crystal & symmetry & system & method & remark & result \\
\hline
δ-Ni₂Si(100) slab with one atom of its terminating Ni plane replaced by Al & - & axes b < a < c & rev-vdW-DF2 & - & height of Al above the clean surface's top atoms 0.23 Å; displacement of Al from the lattice site 0.26 Å; distance from Al to the nearest Si 2.51 Å; distance from Al to the nearest Ni 2.54 Å; Bader charge of Al 1.37 e; largest displacement of a host atom 0.30 Å \\
NH2 adsorbed on Si(100)-(2×1), with one NH2 and one H on each dimer, and every NH2 on the same side of the row & - & coverage 0.85 per nm², intact & ωB97M-V//r2SCAN+rVV10 & not checked against measurements; at best metastable, as a reacted form is lower in r2SCAN+rVV10; a bond of the surface opens & adsorption energy (negative if bound) -1.84 eV \\
clean a-HfO₂ & - & etch step CH3Cl(g) → CH3 (on 1 O) + Cl (on 1 Hf) (CH3Cl breaking its C-Cl bond), 1.19 nm² cell & r2SCAN+rVV10 & one patch of a glass that a learned potential made & zero-point correction to the activation barrier (from the adsorbed state) -0.03 eV; zero-point correction to the transition-state energy (relative to the separated reactants) 0.02 eV; zero-point correction to the adsorption energy before reaction 0.05 eV; zero-point correction to the reaction energy (from the separated reactants to the product) 0.06 eV \\
third intermediate in the aqueous cleavage of the Si-F bond of SiF3-F by NH3 & - & 3 further explicit waters, etchant at 1 mol/L, associative path; at this point: adduct & B3LYP-D4/C-PCM & - & Si-F distance (bond to the leaving group) 1.692 Å \\
the gas-phase reaction CH3CCC(CH3)O → CH3CCCO + CH3 & - & - & optB88-vdW//PBE0-D3(BJ) & - & reaction enthalpy at 298 K 314.4 kJ/mol \\
amorphous SiO₂ with 4.1×10¹⁴ OH/cm² & - & reaction O-H* + Ru(tmm)(CO)3 → O-Ru(CO)3(tmm·H)* (Ru(tmm)(CO)3 = tricarbonyl(trimethylenemethane)ruthenium) at a full inhibitor layer of butanoic acid (bound by nPrCOOH + OH* → C4H7O2* + H2O; 3.4 per nm²), 1.45 nm² cell & r2SCAN+rVV10 & an unconfirmed saddle; one patch of a glass that a learned potential made; the slab has a lower form & reacting H-C distance at the transition state 1.25 Å; reacting Ru-O distance at the transition state 3.49 Å; reacting O-H distance at the transition state 1.59 Å; reacting Ru-C distance at the transition state 2.50 Å \\
gaseous ZrCl⁻ & - & anion of: zirconium monochloride & ωB97M-V//ωB97X-D3(BJ) & - & ground-state spin multiplicity 3 \\
wurtzite AlN & P6₃mc & strontium dopant on an aluminum site (Sr_{Al}), charge -1 & DFT (r2SCAN) & - & distance from Sr to N (the 3 nearest N) 2.29 Å; stretching force constant between Sr and N (the 3 nearest N) 9.1 eV/Å²; distance from Sr to N (the 4th nearest N) 2.36 Å; stretching force constant between Sr and N (the 4th nearest N) 7.1 eV/Å² \\
Ge-I & - & substitutional silicon impurity (Si_{Ge}), at the measured lattice, charge 0, Td symmetry, local vibrational mode: the only one, 3-fold degenerate & RPBE & - & harmonic wavenumber (64-site cell, one k-point) 388 cm-1 \\
hydrogenated amorphous silicon carbonitride (a-SiCN:H, 39 at.% H, Si₃₆N₂₂C₂₈H₅₄ cell) & - & reaction Si-N + H2S → Si-SH + H-N of one molecule with one Si-N bond, at one 1.79 Å bond picked for a low product, with the attacked Si bonded to 4 N, and the leaving N to 3 Si at angles of 112° and 127° to the bond, with the molecule beside it, before it reacts & r2SCAN+rVV10 & the glass is a bond-switching model & Bader charge of the attacked Si 3.08 e; Bader charge of the leaving N -2.32 e; Bader charge of the molecule's S 0.07 e; Bader charge of the transferred H -0.03 e \\
Cl adsorbed on clean Pt(110), coverage 6.9 nm⁻² & - & reaction HCl(g) → Cl(surface) + 1/2 H2(g), 0.87 nm² cell & rev-vdW-DF2//r2SCAN+rVV10 & r2SCAN+rVV10 missed its lab check; its electronic state is in doubt; r2SCAN+rVV10's magnetism here may be an artefact & mean reaction energy (from zero up to this coverage) -0.89 eV \\
amorphous phase of In-Ga-Zn-O with 5:1:6 cation stoichiometry & - & O atom (bonded to 1 In, 1 Ga and 1 Zn; 3.93 Å from the defect) at an O vacancy (charge +2; the missing O was bonded to 4 In; nearest metals In at 1.7 Å, In at 2.1 Å, In at 2.3 Å, In at 2.5 Å and Zn at 3.2 Å) & LAK on r2SCAN geometries & such values missed their lab check; a learned potential made the glass; includes a lasting rearrangement of the glass & quadrupole coupling C_Q of ¹⁷O 3.94 MHz \\
ferroelectric Pca2_1 Hf₀.₅Zr₀.₅O₂(001) film sandwiched between N-terminated VN(111) electrodes under short-circuit conditions & - & 8 cation planes thick, ordered alloy, rock-salt VN strained to fit the film, abrupt single-domain model, polarization counted from cubic fluorite & LDA on r2SCAN+rVV10 geometries & the same calculation in HSE06 missed its lab check; an electrode reconstructed; sensitive to spin & electron barrier (interface that the polarization points away from) 1.66 eV; electron barrier (interface that the polarization points toward) 2.60 eV; hole barrier (interface that the polarization points away from) 2.39 eV; hole barrier (interface that the polarization points toward) 1.45 eV \\
a-InGaZnO₄ & - & O atom (of a hydroxyl; neighbours In at 2.19 Å (which has 6 O), In at 2.21 Å (5 O), In at 2.30 Å (5 O); H at 0.971 Å; 0.97 Å from the defect) at an O vacancy holding two H (charge +2; as one H on metal and a hydroxyl; the missing O was bonded to 2 Ga and 1 Zn; nearest metals Ga at 2.0 Å, Zn at 2.1 Å, Ga at 2.5 Å, Ga at 3.1 Å and In at 3.4 Å) & LAK ΔSCF on r2SCAN geometries & a learned potential made the glass; without the cell's charged background, about 0.2 eV higher per unit of positive charge & core-level O 1s binding-energy shift (relative to its element's mean in the defect-free film) 1.76 eV \\
amorphous Si₃N₄ surface with 4.3 NH₂ nm⁻² and 4.3 NH nm⁻² & - & reaction N-H* + AlCl3 → N-AlCl2* + HCl, 1.16 nm² cell, gas at 10 Pa & transition-state theory on optB88-vdW//r2SCAN+rVV10 & not checked against measurements; its edge-sharing tetrahedra may be unusually reactive; one patch of a glass that a learned potential made; the adsorbed by-product has given its proton to another atom; the slab has a lower form & Arrhenius activation energy of desorption of the gaseous product (250 °C) 0.80 eV; log10 of the rate constant of desorption of the gaseous product in s⁻¹ (250 °C) 8.7 \\
cubic MgO (100) slab model (rock salt, Fm-3m, 7 cation layers, no substrate) & - & 3×3 cell, bare, doped with 1 Ca for Mg per 79 Å² cell, dopants in the second cation layer & one-shot HSE06 on r2SCAN+rVV10 orbitals and geometries & not checked against measurements; the k-mesh can miss a band edge & ionisation energy (face near the dopants) 6.30 eV; ionisation energy (far face) 6.26 eV; electron affinity (face near the dopants) 1.19 eV; electron affinity (far face) 1.15 eV; theoretical band gap (counting any surface states) 5.11 eV \\